{"compound": "Tl3SbTe3", "space_group": "R3m", "method": "WC", "average volume per atom [Å³/atom]": 33.6}
{"compound": "SnHgLi2", "space_group": "F-43m, cubic", "method": "GGA-PBEsol", "mass per unit volume [g/cm3]": 7.306, "mean nearest-neighbour distance [angstrom]": 2.908, "a-axis lattice constant [angstrom]": 6.716, "average nearest-neighbor distance at the 8-coordinate Hg site [angstrom]": 2.908}
{"compound": "AlScYLaO6", "space_group": "I-4, tetragonal", "method": "GGA-PBE", "remark": "doubtful: it includes the strain energy of another functional's geometry", "formation enthalpy [eV per atom]": -3.32}
{"compound": "W2F5", "space_group": "P4/mmm, tetragonal", "method": "GGA-PBEsol", "formation enthalpy [eV per atom]": -1.29}
{"compound": "GeSn2N4", "space_group": "I-42d, tetragonal", "system": "at 8 GPa", "method": "r²SCAN+rVV10", "min. optical phonon freq. at Γ (imag. as negative) [cm-1]": 93.98}
{"compound": "PtPd2Co", "space_group": "Cm, monoclinic", "method": "TPSS", "magnetic moment per atom [Bohr magnetons per atom]": 0.73}
{"compound": "Al8Mn4Zr", "space_group": "I4/mmm, tetragonal", "system": "at 2 GPa", "method": "vdW-DF-cx", "electronic DOS in a window of about ±0.4 eV centered on the Fermi energy [states/eV per atom]": 0.653}
{"compound": "PtFeGd", "space_group": "Imma, orthorhombic", "method": "GGA-PBE", "electronic DOS in a window of about ±0.2 eV centered on the Fermi energy [states/eV per atom]": 0.848, "spin polarisation near the Fermi level [%]": -50.33, "highest spin magnetic moment among all atomic sites [μ_B]": 6.654}
{"compound": "LuRbSe2", "space_group": "R-3m, rhombohedral", "system": "+3% uniaxial strain along [0001], other dimensions held", "method": "SCAN", "theoretical direct gap E_g,dir [eV]": 2.760}
{"compound": "Ga2NP", "space_group": "P3m1, trigonal", "system": "-3% biaxial strain in the (0001) plane", "method": "GGA-PBE", "lattice strain perpendicular to the (0001) planes [%]": 1.427}
{"compound": "E-phase NiTiSi", "system": "+2% biaxial strain in the (001) plane", "method": "GGA-PBE", "electronic DOS in a window of about ±0.4 eV centered on the Fermi energy [states/eV per atom]": 0.566}
{"compound": "GaIn3Se3S", "space_group": "P3m1, trigonal", "method": "GW (G0W0 from PBEsol)", "theoretical direct gap E_g,dir [eV]": 0.963}
{"compound": "Ta3Nb2N5", "space_group": "Amm2", "method": "optB88-vdW", "electronic DOS in a window of about ±0.2 eV centered on the Fermi energy [states/eV per atom]": 0.062}
{"compound": "AlGaIn2O6", "space_group": "R3, rhombohedral", "method": "SevenNet-0 (machine-learned potential)", "G_Hill [GPa]": 67.84, "E_VRH [GPa]": 177.8, "elastic stiffness constant C11 [GPa]": 296.8, "elastic stiffness constant C12 [GPa]": 140.1, "elastic stiffness constant C13 [GPa]": 89.19, "elastic stiffness constant C33 [GPa]": 211.3}
{"compound": "TiHfPb2O6", "space_group": "P4mm, tetragonal", "system": "-1.5% biaxial strain in the (001) plane", "method": "DFT-LDA", "energy relative to the unstrained structure [meV per atom]": 5.118, "mean biaxial stress (tension positive) [GPa]": -3.953}
{"compound": "H4MgZnO4", "space_group": "C2/m", "system": "+0.75% uniaxial strain along [010]", "method": "PBE+D3(BJ)", "average volume per atom [Å³/atom]": 8.1}
{"compound": "TaTiN", "space_group": "Cmmm, orthorhombic", "system": "+5.4% shear strain between [100] and [001]", "method": "MACE-MPA-0 (machine-learned potential)", "energy relative to the unstrained structure [meV per atom]": 14.35, "τ [GPa]": 6.536}
{"compound": "δ-tungsten mononitride", "system": "-1% biaxial strain in the (11-20) plane", "method": "GGA-PBE", "min. optical phonon freq. at Γ (imag. as negative) [cm-1]": 471.4}
{"compound": "AlRu2W", "space_group": "Fm-3m, cubic", "method": "GGA-PBEsol", "average volume per atom [Å³/atom]": 14.0}
{"compound": "Ni8CoFe2Mn", "space_group": "P4/mmm, tetragonal", "system": "-4.5% uniaxial strain along [001]", "method": "GGA-PBE", "electronic DOS in a window of about ±0.4 eV centered on the Fermi energy [states/eV per atom]": 0.893, "spin polarisation near the Fermi level [%]": -44.36, "highest spin magnetic moment among all atomic sites [μ_B]": 3.101, "energy relative to the unstrained structure [meV per atom]": 11.74, "uniaxial stress σ (positive in tension) [GPa]": -6.860}
{"compound": "AlBAs2", "space_group": "P-3m1", "method": "GGA-PBEsol", "electronic DOS in a window of about ±0.2 eV centered on the Fermi energy [states/eV per atom]": 0.371}
{"compound": "BiSbTe3", "system": "two-dimensional (2D) nanosheet", "method": "HSE06@PBE", "theoretical VBM–CBM gap [eV]": 1.16}
{"compound": "SnGeO4", "space_group": "P21/c", "system": "+1% biaxial strain in the (001) plane", "method": "rigid-ion Morse (force field)", "energy relative to the unstrained structure [meV per atom]": 2.981, "mean biaxial stress (tension positive) [GPa]": 4.430}
{"compound": "Nb3Ta3C2N4", "space_group": "Pm, monoclinic", "system": "-1% biaxial strain in the (010) plane", "method": "GGA-PBE", "electronic DOS in a window of about ±0.4 eV centered on the Fermi energy [states/eV per atom]": 0.238, "energy relative to the unstrained structure [meV per atom]": 4.802, "mean biaxial stress (tension positive) [GPa]": -6.438}